Calculated properties

At the DFT-HSE06 level, Ga on As's site next to Si on As's site in zinc-blende GaAs (space group F-43m) (charge 0, spin 1/2, about C1 symmetry, nucleus: Ga with 1 Ga at 2.39 Å and 3 As at 2.43 to 2.49 Å, 2.39 Å from the atom with the most spin) (remark: sensitive to the k-mesh) shows a net spin on the atom (in its Voronoi cell) of -0.002 electrons, a net s spin on the atom (in its PAW sphere) of -0.004 electrons, a net p spin on the atom (in its PAW sphere) of -0.006 electrons and a net d spin on the atom (in its PAW sphere) of 0.005 electrons. According to DD-PBE0 on HSE06 geometries, the (Sn_Si–Coᵢ) defect complex in c-Si (charge +1, spin 1, about C2v symmetry, nucleus: Co with 9 Si at 2.40 to 2.77 Å and 1 Sn at 2.85 Å, part of the defect and with the most spin) has a net spin on the atom (in its Voronoi cell) of 1.601 electrons. At the PBEsol on HSE06 geometries level, Ni_Zr in monoclinic ZrO₂ (space group P2₁/c, monoclinic) (charge 0, spin 1, about C1 symmetry, nucleus: Zr with 7 O at 2.05 to 2.28 Å, 3.87 Å from the atom with the most spin) (remark: a lower, rearranged state exists; not a gapped ground state in this method) shows a net spin on the atom (in its Voronoi cell) of -0.009 electrons. At the r2SCAN on HSE06 geometries level, Co_Y in cubic Y₂O₃ (charge -2, spin 1, on the Y site with 6 O at a mean 2.28 Å, about C1 symmetry, nucleus: Y with 6 O at 2.23 to 2.36 Å, 3.27 Å from the atom with the most spin) shows a net spin on the atom (in its Voronoi cell) of -0.023 electrons. At the DD-PBE0 on HSE06 geometries level, the (Si_Hf–W_Hf) defect complex in HfZrO₄ (space group Pc, monoclinic) (polar orthorhombic phase, Hf and Zr in alternate (001) planes, charge 0, spin 1, about C1 symmetry, nucleus: W with 7 O at 1.97 to 2.37 Å, part of the defect and with the most spin) shows a net spin on the atom (in its Voronoi cell) of 1.479 electrons. According to r2SCAN on HSE06 geometries, the (Al_Sn–F_O) defect complex in tetragonal rutile SnO₂ (charge +1, spin 1/2, about Cs symmetry, nucleus: Sn with 6 O at 2.02 to 2.24 Å, 2.24 Å from the atom with the most spin) has a net spin on the atom (in its Voronoi cell) of -0.006 electrons. According to DFT-HSE06, the (S_O–Oᵢ) defect complex in α-quartz SiO₂ (charge -1, spin 1/2, about C1 symmetry, nucleus: Si with 4 O at 1.59 to 1.64 Å, 2.89 Å from the atom with the most spin) (remark: this charge is never the stable one) has a net spin on the atom (in its Voronoi cell) of -0.004 electrons, a net s spin on the atom (in its PAW sphere) of -0.002 electrons, a net p spin on the atom (in its PAW sphere) of -0.004 electrons and a net d spin on the atom (in its PAW sphere) of -0.002 electrons. According to DFT-HSE06, the (F_O–V_O) defect complex in tetragonal HfSiO₄ (space group I4₁/amd, tetragonal) (charge -2, spin 1/2, about Cs symmetry, nucleus: F with 2 Hf at 2.06 to 2.23 Å, part of the defect, 4.36 Å from the atom with the most spin) has a net spin on the atom (in its Voronoi cell) of -0.001 electrons and a net p spin on the atom (in its PAW sphere) of -0.001 electrons.